{"compound": "cubic GdAu2Pb", "space_group": "Fm-3m", "method": "DFT-PBEsol", "remark": "without LO-TO splitting", "highest-frequency Γ mode without LO–TO splitting [cm-1]": 104}